{"formula": "O/Ir/Ru/Ir(111) at +2% strain", "xc": "r2SCAN (VASP, free layers: 2, k points: 12, layers: 4, spin orbit: True)", "adsorption energy of atomic oxygen at 1/4 monolayer coverage [eV]": -1.73, "frequency of the oxygen vibration normal to the surface at 1/4 ML coverage [1/cm]": 483}
{"formula": "oxygen on a monolayer of Tc on Pt(111) at +2% strain", "xc": "the mean of r2SCAN and BEEF-vdW", "adsorption energy of atomic oxygen at 1/4 monolayer coverage [eV]": -3.99, "O adsorption energy (θ = 1/4 → 1/2 ML) [eV]": -3.49, "differential adsorption energy of oxygen on going from 1/2 to 1 monolayer [eV]": -3.07, "adsorption-induced work-function shift ΔΦ at θ = 1/4 ML [eV]": -0.11, "frequency of the oxygen vibration normal to the surface at 1/4 ML coverage [1/cm]": 439, "energy of interchanging the first and second layers of the O-covered surface [eV/atom]": 0.59}
{"formula": "oxygen adsorbed on a Pt bilayer on Pd(111) at a strain of +1%", "xc": "the mean of r2SCAN and BEEF-vdW", "adsorption energy of atomic oxygen at 1/4 monolayer coverage [eV]": -1.16, "O adsorption energy (θ = 1/4 → 1/2 ML) [eV]": -0.59, "differential adsorption energy of oxygen on going from 1/2 to 1 monolayer [eV]": 0.49, "adsorption-induced work-function shift ΔΦ at θ = 1/4 ML [eV]": 0.16, "frequency of the oxygen vibration normal to the surface at 1/4 ML coverage [1/cm]": 463, "energy of interchanging the first and second layers of the O-covered surface [eV/atom]": 0.00}
{"formula": "oxygen on +2%-strained Pt_ML/Au(111)", "xc": "the mean of r2SCAN and BEEF-vdW", "adsorption energy of atomic oxygen at 1/4 monolayer coverage [eV]": -1.73, "O adsorption energy (θ = 1/4 → 1/2 ML) [eV]": -1.19, "differential adsorption energy of oxygen on going from 1/2 to 1 monolayer [eV]": 0.1, "adsorption-induced work-function shift ΔΦ at θ = 1/4 ML [eV]": -0.02, "frequency of the oxygen vibration normal to the surface at 1/4 ML coverage [1/cm]": 348, "energy of interchanging the first and second layers of the O-covered surface [eV/atom]": 0.40}
{"formula": "oxygen on Pd(111) at -3% strain", "xc": "RPA (VASP, k points: 12)", "adsorption energy of atomic oxygen at 1/4 monolayer coverage [eV]": -1.03, "O adsorption energy (θ = 1/4 → 1/2 ML) [eV]": -0.3}
{"formula": "oxygen on a monolayer of Co on Ni on Co(0001) at +2% strain", "xc": "r2SCAN (VASP, four layers)", "adsorption energy of atomic oxygen at 1/4 monolayer coverage [eV]": -3.05, "O adsorption energy (θ = 1/4 → 1/2 ML) [eV]": -1.89}
{"formula": "oxygen on Au(111)", "xc": "HSE06 (our DFT code, free layers: 2, k points: 12, layers: 4)", "adsorption energy of atomic oxygen at 1/4 monolayer coverage [eV]": 0.40, "adsorption-induced work-function shift ΔΦ at θ = 1/4 ML [eV]": 0.74}
{"formula": "oxygen on +2%-strained Pd_ML/Rh(111)", "xc": "the mean of r2SCAN and BEEF-vdW", "adsorption energy of atomic oxygen at 1/4 monolayer coverage [eV]": -1.06, "frequency of the oxygen vibration normal to the surface at 1/4 ML coverage [1/cm]": 438, "energy of interchanging the first and second layers of the O-covered surface [eV/atom]": -0.12}
{"formula": "O/Re/Tc/Re(0001) at -2% strain", "xc": "r2SCAN (our DFT code, free layers: 2, k points: 12, layers: 4)", "adsorption energy of atomic oxygen at 1/4 monolayer coverage [eV]": -3.67, "adsorption-induced work-function shift ΔΦ at θ = 1/4 ML [eV]": 0.16}
{"formula": "O/Tc/Ir/Tc(0001) at +7% strain", "xc": "the mean of r2SCAN and BEEF-vdW", "adsorption energy of atomic oxygen at 1/4 monolayer coverage [eV]": -4.11, "adsorption-induced work-function shift ΔΦ at θ = 1/4 ML [eV]": 0.15, "energy of interchanging the first and second layers of the O-covered surface [eV/atom]": 0.66}
{"formula": "oxygen on a monolayer of Al on Os on Ir(111) at +1% strain", "xc": "the mean of r2SCAN and BEEF-vdW", "adsorption energy of atomic oxygen at 1/4 monolayer coverage [eV]": -4.85, "O adsorption energy (θ = 1/4 → 1/2 ML) [eV]": -4.82, "differential adsorption energy of oxygen on going from 1/2 to 1 monolayer [eV]": -5.02, "adsorption-induced work-function shift ΔΦ at θ = 1/4 ML [eV]": 0.24, "frequency of the oxygen vibration normal to the surface at 1/4 ML coverage [1/cm]": 477, "energy of interchanging the first and second layers of the O-covered surface [eV/atom]": 0.94}
{"formula": "oxygen on +2%-strained Tc_ML/Pd(111)", "xc": "BEEF-vdW (VASP)", "adsorption energy of atomic oxygen at 1/4 monolayer coverage [eV]": -3.86}